SrCuF4 [Cmc21] | r2SCAN and HSE06 (remark: signs depend on the cell's orientation) | piezo constant e15 -0.05 C/m2 | piezo constant e24 0.47 C/m2 | piezo constant e31 0.08 C/m2 | piezo constant e32 0.07 C/m2 | piezo constant e33 -0.20 C/m2
Fe6OF11 [Cm] | r2SCAN+U and HSE06 (remark: signs depend on the cell's orientation) | piezo constant e11 -0.19 C/m2 | piezo constant e12 0.03 C/m2 | piezo constant e13 0.00 C/m2 | piezo constant e15 -0.06 C/m2 | piezo constant e24 -0.02 C/m2 | piezo constant e26 -0.01 C/m2
gadolinium digermanate (Gd2Ge2O7) [P1] | r2SCAN and HSE06 (remark: signs depend on the cell's orientation) | piezo constant e11 -0.10 C/m2 | piezo constant e12 0.45 C/m2 | piezo constant e13 0.47 C/m2 | piezo constant e14 -0.31 C/m2 | piezo constant e15 -0.45 C/m2 | piezo constant e16 -0.70 C/m2
ordered Hg0.5Zn0.5Te [Cm] | r2SCAN+rVV10 and r2SCAN (remark: signs depend on the cell's orientation) | piezo constant e11 0.07 C/m2 | piezo constant e12 -0.05 C/m2 | piezo constant e13 -0.03 C/m2 | piezo constant e15 0.04 C/m2 | piezo constant e24 -0.03 C/m2 | piezo constant e26 -0.02 C/m2
ordered ZnSn0.5Si0.5P2 [I-4] | r²SCAN (remark: signs depend on the cell's orientation) | piezo constant e14 -0.01 C/m2 | piezo constant e15 -0.01 C/m2 | piezo constant e31 -0.03 C/m2 | piezo constant e36 0.03 C/m2
CaLaFeMoO6 [Pc] | r2SCAN+U and HSE06 (remark: signs depend on the cell's orientation) | piezo constant e31 -0.02 C/m2 | piezo constant e32 0.12 C/m2 | piezo constant e33 -0.13 C/m2 | piezo constant e35 0.06 C/m2
Ba3InRuIrO9 [P63mc] | r2SCAN and HSE06 (remark: signs depend on the cell's orientation) | piezo constant e15 -0.26 C/m2 | piezo constant e31 -0.05 C/m2 | piezo constant e33 0.14 C/m2
NiS3O9 [Cc] | r2SCAN+U and HSE06 (remark: signs depend on the cell's orientation) | piezo constant e11 0.17 C/m2 | piezo constant e12 0.00 C/m2 | piezo constant e13 -0.10 C/m2 | piezo constant e15 0.05 C/m2 | piezo constant e24 -0.05 C/m2 | piezo constant e26 0.02 C/m2
ErCrO4 [I4122] | r2SCAN+U and HSE06 (remark: signs depend on the cell's orientation) | piezo constant e14 -0.14 C/m2
Zr2RuPdBi2 [I-42d] | r²SCAN (remark: signs depend on the cell's orientation) | piezo constant e14 0.62 C/m2 | piezo constant e36 0.83 C/m2
BaSiB2Se6 [P1] | r²SCAN (remark: signs depend on the cell's orientation) | piezo constant e21 0.07 C/m2 | piezo constant e22 0.02 C/m2 | piezo constant e23 0.01 C/m2 | piezo constant e24 0.14 C/m2 | piezo constant e25 0.07 C/m2 | piezo constant e26 -0.22 C/m2
Na2Ca3Ta2O9 [R32] | r²SCAN (remark: signs depend on the cell's orientation) | piezo constant e11 0.28 C/m2 | piezo constant e14 -0.21 C/m2
FeAs4 [C2221] | r²SCAN (remark: signs depend on the cell's orientation) | piezo constant e14 -0.16 C/m2 | piezo constant e25 -0.29 C/m2 | piezo constant e36 0.36 C/m2
BaAsO3 [P1] | r²SCAN (remark: signs depend on the cell's orientation) | piezo constant e21 -0.33 C/m2 | piezo constant e22 -0.26 C/m2 | piezo constant e23 -0.29 C/m2 | piezo constant e24 0.06 C/m2 | piezo constant e25 0.08 C/m2 | piezo constant e26 0.08 C/m2
LaNb3O9 [C2] | r²SCAN (remark: signs depend on the cell's orientation) | piezo constant e14 1.98 C/m2 | piezo constant e16 7.96 C/m2 | piezo constant e21 0.26 C/m2 | piezo constant e22 5.66 C/m2 | piezo constant e23 3.69 C/m2 | piezo constant e25 1.47 C/m2
Al17O21N3 [P1] | r²SCAN (remark: signs depend on the cell's orientation) | piezo constant e21 0.04 C/m2 | piezo constant e22 -0.11 C/m2 | piezo constant e23 0.04 C/m2 | piezo constant e24 0.03 C/m2 | piezo constant e25 0.00 C/m2 | piezo constant e26 0.01 C/m2
TaMnIrAl [F-43m] | r²SCAN (remark: signs depend on the cell's orientation) | piezo constant e14 -1.18 C/m2
YIn(AsO4)2 [I-4m2] | r²SCAN (remark: signs depend on the cell's orientation) | piezo constant e15 0.06 C/m2 | piezo constant e31 0.05 C/m2
CaAg2SiS4 [I222] | r²SCAN (remark: signs depend on the cell's orientation) | piezo constant e14 0.61 C/m2 | piezo constant e25 0.31 C/m2 | piezo constant e36 0.63 C/m2
ZnGa2Te2Se2 [P1] | r2SCAN+rVV10 and r2SCAN (remark: signs depend on the cell's orientation) | piezo constant e11 0.06 C/m2 | piezo constant e12 0.01 C/m2 | piezo constant e13 0.01 C/m2 | piezo constant e14 -0.04 C/m2 | piezo constant e15 0.04 C/m2 | piezo constant e16 -0.01 C/m2
Li6PS5I [Cc] | r²SCAN (remark: signs depend on the cell's orientation) | piezo constant e11 0.24 C/m2 | piezo constant e12 -0.21 C/m2 | piezo constant e13 -0.07 C/m2 | piezo constant e15 0.11 C/m2 | piezo constant e24 0.18 C/m2 | piezo constant e26 -0.23 C/m2
Sr2NbN3 [Cmc21] | r²SCAN (remark: signs depend on the cell's orientation) | piezo constant e15 -0.20 C/m2 | piezo constant e24 -0.12 C/m2 | piezo constant e31 -0.42 C/m2 | piezo constant e32 -0.46 C/m2 | piezo constant e33 1.09 C/m2
indium trinitrate (In(NO3)3) [Cc] | r²SCAN (remark: signs depend on the cell's orientation) | piezo constant e31 0.31 C/m2 | piezo constant e32 0.12 C/m2 | piezo constant e33 0.17 C/m2 | piezo constant e35 0.11 C/m2
dicesium trisulfide (Cs2S3) [Cmc21] | r2SCAN+rVV10 and r2SCAN (remark: signs depend on the cell's orientation) | piezo constant e15 0.09 C/m2 | piezo constant e24 0.02 C/m2 | piezo constant e31 -0.12 C/m2 | piezo constant e32 0.02 C/m2 | piezo constant e33 0.09 C/m2